compound & space group & case & theory & remark & net magnetic moment [μB/atom] \\
\hline
MgFePd6 & P4/mmm & -2% biaxial strain in the (001) plane & MVS & - & 0.55 \\
Y2MnPt9 & I4/mmm & - & r2SCAN & not the ground state & 0.41 \\